Simulation summary

Formula & Space group & Case & Method & Result & experimental value \\
\hline
molybdenum(III) oxide & No. 193 & - & r²SCAN+U & formation energy per atom -1.62 eV/atom & - \\
orthorhombic chromium monoboride & - & (130) surface plane & DFT-r2SCAN & vacuum work function 4.99 eV & CrB (Cmcm): work function = 3 eV (thermionic emission) \\
GaN & P42/mnm & - & DFT-r2SCAN & magnetization M 0.00 μ_B/atom & - \\
B$_{4}$Fe$_{8}$Mn$_{3}$Nd$_{3}$ & No. 191 & - & DFT-r2SCAN & formation energy per atom -0.13 eV/atom & - \\